Compound; Symmetry; Theory; Energy relative to the composition-weighted average of ZnTe and BeTe in their F-43m forms [meV/atom]
BeZnTe2; P-4m2; SevenNet-0+D3(BJ) (machine-learned potential); 26.24